First-principles data

1. gaseous ZnMe(OSiH3), name: methyl(siloxo)zinc: binary-encounter-Bethe (BEB) theory on G0W0 levels//ωB97X-D3(BJ) (remark: not checked against measurements) total electron-impact ionization cross section at 100 eV 11.5 Å², total electron-impact ionization cross section at 200 eV 9.66 Å², total electron-impact ionization cross section at 500 eV 6.11 Å², total electron-impact ionization cross section at 1000 eV 3.86 Å²